First-principles data

BaAgF4 (Cmcm) by HSE06 hybrid DFT => calculated electronic band gap 0.00 eV